Simulation summary

LAK on r2SCAN geometries run on amorphous In-Ga-Zn-O (In:Ga:Zn = 10:1:1), O atom (bonded to 3 In; 3.55 Å from the defect) at interstitial H (charge +1; as a hydroxyl; nearest metals Zn at 2.5 Å, In at 2.8 Å, In at 2.9 Å, In at 3.0 Å and In at 3.0 Å) (remark: such values missed their lab check; a learned potential made the glass; the structure isn't a minimum in HSE06; includes a lasting rearrangement of the glass) finished: quadrupole coupling C_Q of ¹⁷O = 3.29 MHz
LAK on r2SCAN geometries run on amorphous In-Ga mixed oxide with a molar In-to-Ga ratio of 3:1, O atom (bonded to 4 In; 2.81 Å from the defect) at interstitial H (charge +1; as a hydroxyl; nearest metals Ga at 2.4 Å, In at 2.6 Å, In at 2.7 Å, In at 2.8 Å and In at 3.1 Å) (remark: such values missed their lab check; a learned potential made the glass; the sign means little, as η is near 1) finished: quadrupole coupling C_Q of ¹⁷O = 1.79 MHz
HSE06 on r2SCAN geometries run on amorphous In-Ga mixed oxide with a molar In-to-Ga ratio of 1:2, O atom (bonded to 3 Ga; 3.69 Å from the defect) at an O vacancy with one H 3.4 Å away (charge +1; as H on metal; the missing O was bonded to 1 In and 3 Ga; the metals nearest to the vacant site are Ga at 1.8 Å, Ga at 2.0 Å, Ga at 2.2 Å, In at 2.7 Å and Ga at 3.3 Å) (remark: such values missed their lab check; a learned potential made the glass) finished: quadrupole coupling C_Q of ¹⁷O = 5.44 MHz
r2SCAN run on amorphous In-Ga-Zn-O (In:Ga:Zn = 1:3:2), O atom (bonded to 2 Ga and 1 Zn; 2.48 Å from the defect) at interstitial H (charge -1; as H on metal; nearest metals Zn at 1.6 Å, Ga at 1.9 Å, Ga at 2.7 Å, Zn at 2.7 Å and Zn at 3.6 Å) (remark: such values missed their lab check; a learned potential made the glass; usually not the lowest form at this charge) finished: quadrupole coupling C_Q of ¹⁷O = 4.03 MHz, field-gradient asymmetry η = 0.38
LAK on r2SCAN geometries run on amorphous In-Ga-Zn-O (In:Ga:Zn = 2:1:3), O atom (bonded to 2 In and 2 Zn; 3.16 Å from the defect) at interstitial H (charge -1; as H on metal; nearest metals Zn at 1.6 Å, In at 1.9 Å, In at 3.1 Å, In at 3.3 Å and Zn at 3.5 Å) (remark: such values missed their lab check; a learned potential made the glass; usually not the lowest form at this charge) finished: quadrupole coupling C_Q of ¹⁷O = 2.81 MHz
LAK on r2SCAN geometries run on amorphous In-Ga oxide (In:Ga = 2:1), O atom (bonded to 2 In and 1 Ga at 1.86 to 2.15 Å), defect-free, quenched sample 3 (remark: such values missed their lab check; a learned potential made the glass) finished: quadrupole coupling C_Q of ¹⁷O = 5.79 MHz
LAK on r2SCAN geometries run on amorphous In-Zn oxide (In:Zn = 5:1), O atom (bonded to 3 In and 1 Zn at 1.94 to 2.42 Å), defect-free, quenched sample 3 (remark: such values missed their lab check; a learned potential made the glass) finished: quadrupole coupling C_Q of ¹⁷O = -1.46 MHz
r2SCAN run on amorphous Ga-Zn mixed oxide with a molar Ga-to-Zn ratio of 2:1, O atom (bonded to 1 Ga and 3 Zn; to 1 Ga and 2 Zn without the defect; 2.77 Å from the defect) at an O vacancy with one H 4.1 Å away (charge -1; as H on metal; the missing O was bonded to 2 Ga and 1 Zn; the metals nearest to the vacant site are Zn at 1.3 Å, Ga at 1.4 Å, Ga at 2.5 Å, Ga at 3.3 Å and Ga at 3.7 Å) (remark: such values missed their lab check; a learned potential made the glass; metals trap two of the electrons; includes a lasting rearrangement of the glass) finished: quadrupole coupling C_Q of ¹⁷O = 4.01 MHz, field-gradient asymmetry η = 0.62
LAK on r2SCAN geometries run on amorphous In-Ga-Zn-O (In:Ga:Zn = 2:3:1), O atom (bonded to 1 In and 2 Ga; 2.70 Å from the defect) at an O vacancy holding one H (charge +1; as H on metal; the missing O was bonded to 2 In and 2 Ga; nearest metals Ga at 1.9 Å, Ga at 2.4 Å, In at 2.4 Å, In at 2.8 Å and In at 3.4 Å) (remark: such values missed their lab check; a learned potential made the glass) finished: quadrupole coupling C_Q of ¹⁷O = 4.60 MHz
r2SCAN run on amorphous In-Ga-Zn-O (In:Ga:Zn = 3:2:1), O atom (of a hydroxyl; neighbours Ga at 1.92 Å (which has 4 O), In at 2.17 Å (6 O), In at 2.46 Å (6 O); H at 0.998 Å; 1.0 Å from the defect) at interstitial H (charge +1; as a hydroxyl; nearest metals Ga at 2.5 Å, In at 2.6 Å, Ga at 2.6 Å, In at 2.7 Å and In at 2.8 Å) (remark: such values missed their lab check; a learned potential made the glass) finished: quadrupole coupling C_Q of ¹⁷O = -4.39 MHz, field-gradient asymmetry η = 0.45
r2SCAN run on amorphous In-Ga-Zn-O (In:Ga:Zn = 5:1:6), O atom (bonded to 2 In, 1 Ga and 1 Zn; 3.16 Å from the defect) at an O vacancy with one H 2.5 Å away (charge -1; as H on metal; the missing O was bonded to 3 In; the metals nearest to the vacant site are In at 1.9 Å, In at 2.2 Å, In at 2.4 Å, In at 2.5 Å and Ga at 3.6 Å) (remark: such values missed their lab check; a learned potential made the glass; it may ionize in a larger cell; metals trap two of the electrons, and in HSE06 such forms are almost never as stable as charge +1; includes a lasting rearrangement of the glass) finished: quadrupole coupling C_Q of ¹⁷O = -2.81 MHz, field-gradient asymmetry η = 0.80
LAK on r2SCAN geometries run on amorphous In-Zn mixed oxide with a molar In-to-Zn ratio of 2:1, O atom (bonded to 3 In; 3.31 Å from the defect) at interstitial H (charge -1; as a hydroxyl; nearest metals Zn at 2.4 Å, In at 2.5 Å, Zn at 2.6 Å, In at 2.8 Å and In at 3.1 Å) (remark: such values missed their lab check; a learned potential made the glass; metals trap two of the electrons, and in HSE06 such forms are almost never as stable as charge +1; includes a lasting rearrangement of the glass) finished: quadrupole coupling C_Q of ¹⁷O = 3.90 MHz
LAK on r2SCAN geometries run on amorphous In-Ga oxide (In:Ga = 1:5), O atom (bonded to 1 In and 2 Ga; 2.72 Å from the defect) at an O vacancy holding two H (charge +2; as one H on metal and a hydroxyl; the missing O was bonded to 1 In and 2 Ga; nearest metals Ga at 1.8 Å, Ga at 1.9 Å, In at 2.5 Å, Ga at 3.2 Å and Ga at 3.6 Å) (remark: such values missed their lab check; a learned potential made the glass) finished: quadrupole coupling C_Q of ¹⁷O = 4.12 MHz
HSE06 on r2SCAN geometries run on amorphous In-Ga-Zn oxide (In:Ga:Zn = 1:2:1), O atom (bonded to 2 Ga and 1 Zn; 2.63 Å from the defect) at interstitial H (charge -1; as H on metal; nearest metals Ga at 1.6 Å, Ga at 2.7 Å, Zn at 2.7 Å, Zn at 3.0 Å and Zn at 3.3 Å) (remark: such values missed their lab check; a learned potential made the glass; usually not the lowest form at this charge) finished: quadrupole coupling C_Q of ¹⁷O = 5.78 MHz
LAK on r2SCAN geometries run on amorphous In-Ga-Zn-O (In:Ga:Zn = 2:1:2), O atom (bonded to 1 In, 1 Ga and 2 Zn; 3.41 Å from the defect) at an O vacancy (charge 0; the missing O was bonded to 2 In and 1 Zn; nearest metals In at 1.9 Å, Zn at 2.3 Å, Zn at 2.6 Å, In at 2.7 Å and Zn at 3.2 Å) (remark: such values missed their lab check; a learned potential made the glass; it may ionize in a larger cell) finished: quadrupole coupling C_Q of ¹⁷O = 1.43 MHz
LAK on r2SCAN geometries run on amorphous In-Zn mixed oxide with a molar In-to-Zn ratio of 1:2, O atom (bonded to 2 In and 2 Zn; to 3 In and 2 Zn without the defect; 3.51 Å from the defect) at an O vacancy (charge +2; the missing O was bonded to 2 In and 2 Zn; nearest metals In at 2.4 Å, In at 2.4 Å, Zn at 2.5 Å, Zn at 2.5 Å and Zn at 2.8 Å) (remark: such values missed their lab check; a learned potential made the glass; includes a lasting rearrangement of the glass) finished: quadrupole coupling C_Q of ¹⁷O = 2.69 MHz